Task: estimate the B2GP-PLYP-D3(BJ)//ωB97X-D3(BJ) result for the gas-phase dissociative electron attachment e⁻ + OsO3F2 → OsO2F2 + O⁻ (remark: not checked against measurements).
Answer: 0 K thermochemical threshold energy 2.60 eV

Task: estimate the rev-vdW-DF2 result for h-BN (monolayer, free-standing), defect: Sb_N (remark: depends on the cell's size; not checked against measurements).
Answer: formation energy when neutral (from solid Sb and N2 gas) 6.20 eV

Task: estimate the RPBE ΔSCF on r2SCAN+rVV10 geometries result for an N atom (in C2H6N; bonded to 2 C, and to Ru of the surface) of reacted Sn(NMe2)4 (split into C6H18N3Sn (on Ru) and C2H6N (on Ru)) on (0001) face of ruthenium with 25% of its hcp hollows filled by oxygen in a 2×2 superstructure (adsorption density 0.99 nm⁻²) (remark: not checked against measurements; other products may be lower).
Answer: N 1s core-level shift (CLS) from N bonded to 2 C and one Sn in the isolated Sn(NMe2)4 molecule, aligned to the vacuum level by adding the adsorbate-free slab's work function -0.93 eV

Task: estimate the r2SCAN with HSE06 band edges result for Ga-site La in wurtzite GaN.
Answer: zero-phonon line energy E_ZPL for capture of an electron by the defect with charge +1 2.87 eV, relaxation energy for electron capture in charge state +1 0.48 eV, average phonon energy ⟨ħω⟩ for electron trapping at a defect of charge +1 47 meV, lower bound on the Huang–Rhys factor S for electron capture in charge state +1 10.2, classical barrier for nonradiative electron capture in the +1 charge state 2.94 eV and spectral width of the emission at room temperature (e⁻ capture, initial q = +1) 0.42 eV

Task: estimate the r2SCAN+rVV10 result for an inhibitor layer of pyridine (bound by pyridine → pyridine*) on hydroxylated m-ZrO₂(-111) with 4.5 × 10¹⁴ bridging OH/cm² (1.33 nm² surface unit cell, packing density 0.8 molecules/nm²) (remark: this layer may not form).
Answer: fraction of the surface shadowed by the molecules' van der Waals spheres 0.16, maximum pinhole diameter 9.2 angstrom and mean height of the topmost atoms of the molecules above the surface 4.8 angstrom

Q: What does r2SCAN+rVV10 give for non-polar orthorhombic (Pbcn) Hf0.5Zr0.5O2 with Ga on 12.5% of the cation sites and Nb on 12.5% of the cation sites (stress-free, one quasi-random Hf12Zr12Ga4Nb4O64 cell) (remark: not checked against measurements)?
A: The minimum pseudocubic lattice parameter is 4.895 angstrom, the intermediate pseudo-cubic cell parameter is 5.126 angstrom and the longest pseudocubic lattice parameter is 5.636 angstrom.

Q: What does rev-vdW-DF2 give for CH₃CO* → CH₃* + CO* on Rh(211) (remark: not checked against measurements)?
A: The ΔE_rxn (species adsorbed separately) is -0.61 eV.

Q: What does HISS give for chlorine incorporated in place of oxygen in a low-density amorphous InGaZnO₄ network (mass density 5.53 g/cm³) (O site, original bond lengths 1.87 Å (Ga) and 2.11, 2.24, 2.42 Å (In), Fermi energy at the CBM, relative to ½Cl₂ and ½O₂) (remark: a learned potential made the glass; not checked against measurements; one site in one model; includes a lasting rearrangement of the glass)?
A: The defect formation energy, q = +1 is 3.07 eV.

Task: estimate the transition-state theory on optB88-vdW//r2SCAN+rVV10 result for the reaction [C4H7O]* + Ru(EtCp)2 → EtCp* + [C4H7O]Ru(EtCp)* (Ru(EtCp)2 = bis(ethylcyclopentadienyl)ruthenium) at a full inhibitor layer of butanal (bound by butanal → C4H7O* + ½ H2; 5.6 per nm²), less one molecule per cell, on clean TiN(100) surface (1.78 nm² supercell, gas pressure 10 Pa) (remark: not checked against measurements; from a constrained structure, not a true saddle; the final products' energy is unknown; with estimated vibrations).
Answer: log₁₀ of the net reaction rate per surface site (s⁻¹) at 150 °C, side reactions ignored -42.3, log₁₀ of the net reaction rate per surface site (s⁻¹) at 250 °C, side reactions ignored -34.4 and log₁₀ of the net reaction rate per surface site (s⁻¹) at 350 °C, side reactions ignored -29.0

Q: What does r²SCAN give for a Zn atom (bonded to 4 O; to 3 O without the defect; 3.88 Å from the defect) at an O vacancy holding one H (charge -1; as H on metal; the missing O was bonded to 1 Ga and 2 Zn; nearest metals Ga at 1.5 Å, Zn at 1.7 Å, Zn at 1.8 Å, Zn at 2.7 Å and Ga at 3.3 Å) in amorphous In-Ga-Zn oxide (In:Ga:Zn = 1:3:6) (remark: such values missed their lab check; a learned potential made the glass; metals trap two of the electrons, and in HSE06 such forms are almost never as stable as charge +1)?
A: The ⁶⁷Zn NQCC (C_Q) is 27.5 MHz and the electric-field-gradient (EFG) asymmetry η is 0.86.

Task: estimate the r²SCAN result for rhenium at the coincidence-lattice interface of molybdenum (110) with the oxygen-terminated (0001) face of α-quartz SiO₂ (most compressed Mo site, solute density 1/1.19 nm⁻², coincidence cell 17:6, twist 4.7°, ε(SiO₂) = -0.9%, -4.3%) (remark: not checked against measurements; an idealized interface, with no sites tried inside the SiO2; the partner has distorted).
Answer: ΔE_seg (bulk Mo substitutional reference, negative = exothermic segregation) 0.61 eV

Task: estimate the transition-state theory on HSE06-D3(BJ)//r2SCAN+rVV10 result for bis(ethylcyclopentadienyl)ruthenium adsorbed on a full inhibitor layer of butanethiol (bound by BuSH + OH* → C4H9S* + H2O; 5.7 per nm²), less one molecule per cell, on native cobalt oxide, modelled as wurtzite CoO(0001) with 5.7 bridging OH/nm² (lateral cell area: 1.40 nm²) (remark: not checked against measurements; with estimated vibrations).
Answer: decadic logarithm of the molecular desorption rate constant in s⁻¹ at 150 °C 12.6

Q: What does r2SCAN with semicore states give for an O atom (bonded to 3 Ga at 1.90 to 2.00 Å) in amorphous GaZnO_x (Ga/Zn = 2/1) (non-defective cell, melt-quench realization 1) (remark: such values missed their lab check; a learned potential made the glass)?
A: The ¹⁷O quadrupolar coupling constant C_Q is 6.81 MHz.

Task: estimate the transition-state theory on optB88-vdW//r2SCAN+rVV10 result for HfCl4 adsorbed on a full inhibitor layer of diethyl disulfide (bound by Et2S2 → 2 C2H5S*; 2.7 per nm²), less one molecule per cell, on clean (110) surface of tungsten (lateral cell area: 1.48 nm²) (remark: not checked against measurements; it binds more strongly between the inhibitors; with estimated vibrations).
Answer: Arrhenius activation energy for molecular desorption (250 °C) 0.60 eV, decadic logarithm of the molecular desorption rate constant in s⁻¹ at 150 °C 9.3, decadic logarithm of the molecular desorption rate constant in s⁻¹ at 250 °C 10.7 and decadic logarithm of the molecular desorption rate constant in s⁻¹ at 350 °C 11.6

Task: estimate the PBEsol ΔSCF on r2SCAN+rVV10 geometries result for a C atom (bonded to H, 2 C and Hf; one of 5 alike) of intact adsorbed HfCp(NMe2)3 on hydroxylated monoclinic HfO2(-111), with 2.3 terminal OH and 2.3 bridging OH per nm² (coverage 0.76 per nm²) (remark: its lab check passed, but had no case like this).
Answer: carbon 1s ionisation energy referred to the adsorbate-free surface's vacuum level after calibration against a single measured line 290.00 eV

Q: What does LC-ωPBE-D3(BJ)/SMD//B3LYP-D4 give for the aqueous oxidation of the Ge-H bond of Ge(GeH3)(OH)2-H (a cluster model of germanium) by HO2⁻ (3 further explicit waters, etchant at 1 mol/L, multistep oxidation) (remark: this method missed its lab check)?
A: The ΔG_RC relative to isolated reactants (T = 25 °C) is 10.1 kJ mol⁻¹, the relative Gibbs energy of TS1 (Ge-O bond forming and H transfer, 25 °C, separated reactants taken as zero) is 31.3 kJ mol⁻¹, the Gibbs free energy of the intermediate (adduct) relative to the separated reactants at 25 °C is 25.6 kJ mol⁻¹, the ΔG(isolated reactants → TS2) at 25 °C (H-O forms while Ge-H and O-O break in TS2) is 131.8 kJ mol⁻¹ and the ΔG_PC relative to isolated reactants (T = 25 °C) is -369.7 kJ mol⁻¹.

Task: estimate the HSE06 on r2SCAN geometries result for an In atom (bonded to 6 O at 2.08 to 2.54 Å) in amorphous In-Ga-Zn oxide (In:Ga:Zn = 5:1:3) (defect-free, quenched sample 3) (remark: such values missed their lab check, which had only other elements; a learned potential made the glass).
Answer: ¹¹⁵In quadrupole coupling C_Q (eQV_zz/h) 283 MHz

Q: What does rev-vdW-DF2 on r2SCAN+rVV10 geometries give for the reaction Si-H + H2O → Si-OH + H2 of one molecule with one Si-H bond in hydrogenated amorphous silicon carbide (SiC:H) with 42% H (modelled as Si40C44H60) (mean over 3 typical bonds) (remark: the same calculation in r2SCAN+rVV10 missed its lab check on reaction energies; the glass is a bond-switching model)?
A: The reaction energy (relative to the gas-phase molecule and pristine glass, by-product in the gas phase, negative if exothermic) is -0.68 eV.

Q: What does transition-state theory on rev-vdW-DF2//r2SCAN+rVV10 give for the reaction MoO2Cl2 → MoO2Cl* + Cl* at a full inhibitor layer of benzaldehyde (bound by benzaldehyde → C7H5O* + ½ H2; 2.0 per nm²), less one molecule per cell, on clean (110) surface of molybdenum (1.54 nm² supercell, gas pressure 10 Pa) (remark: not checked against measurements; an upper limit; with estimated vibrations)?
A: The log10 of the reaction probability at 400 °C is 0.0.

Q: What does ωB97M-V//ωB97X-D3(BJ) give for gaseous Hf(MeCp)(NMe2) (name: (dimethylamido)(methylcyclopentadienyl)hafnium) (remark: a ground state's spin is unsure; spin-contaminated)?
A: The change in cation energy upon geometry optimization from the neutral structure (cation rearranges) is -0.59 eV and the negative-ion energy change on relaxing from the neutral's geometry is -0.02 eV.

Task: estimate the RPBE result for clean c-TaN(100) substrate, distorted, after SiH₃ adsorption (coverage 0.65 per nm², reacted: split into SiH (on N and Ta) and 2 × H (on Ta), 2 Si-H bonds opened) (remark: the same calculation in r2SCAN+rVV10 missed its lab check; the thin slab distorts; the surface is metastable, as it has a lower form; other products may be lower).
Answer: adsorption energy of the reacted state relative to the gas-phase molecule (negative if exothermic) -2.67 eV

Q: What does transition-state theory on optB88-vdW//r2SCAN+rVV10 give for the reaction [C2H3O2]* + AlMe3 → Me* + [C2H3O2]AlMe2* (AlMe3 = trimethylaluminium) at a full inhibitor layer of acetic acid (bound by AcOH → C2H3O2* + ½ H2; 6.7 per nm²) on clean (111) surface of copper (1.48 nm² supercell, gas pressure 10 Pa) (remark: not checked against measurements; from a constrained structure, not a true saddle; the top may be a constrained point on the way into the layer; with estimated vibrations)?
A: The Arrhenius parameter E_a for the rate constant from the adsorbed state at 250 °C is 0.40 eV, the log10 of the rate constant from the adsorbed state in s⁻¹ at 250 °C is 7.7, the log10(k_−1/s⁻¹) for the reverse step at 250 °C is -1.8 and the log10 of the forward turnover frequency in s⁻¹ at 250 °C, neglecting the reverse reaction is -0.2.

Q: What does transition-state theory on ωB97M-V//r2SCAN+rVV10 give for the reaction O-H* + AlMe2(OiPr) → O-AlMe2* + iPrOH (AlMe2(OiPr) = isopropoxodimethylaluminium) at a full inhibitor layer of (dimethylamino)trimethylsilane (bound by SiMe3(NMe2) + H* → SiC3H9* + C2H7N; 2.8 per nm²), less one molecule per cell, on amorphous SiO2 with 4.1 OH per nm² (1.45 nm² cell, gas at 10 Pa) (remark: not checked against measurements; from a constrained structure, not a true saddle; one patch of a glass that a learned potential made; the slab has a lower form; the true top may be higher; with estimated vibrations)?
A: The Arrhenius parameter E_a for the rate constant from the adsorbed state at 250 °C is 0.33 eV, the log10 of the rate constant from the adsorbed state in s⁻¹ at 250 °C is 9.8, the log10(k_−1/s⁻¹) for the reverse step at 250 °C is 5.7 and the log10 of the reaction probability at 250 °C is -0.1.

Task: estimate the B3LYP-D4/C-PCM result for breaking of the Si–O bond in the SiO₂ model compound Si(OSiH₃)₂(OH)-OSiH₃ by the HO₂⁻ ion (its O–O bond remaining unbroken) under aqueous conditions (extra explicit waters: 3, etchant: 1 M, mechanism: associative) (remark: this method missed its lab check).
Answer: free energy rise between the two structures that determine the ωB97M-V barrier (25 °C) 75.7 kJ mol⁻¹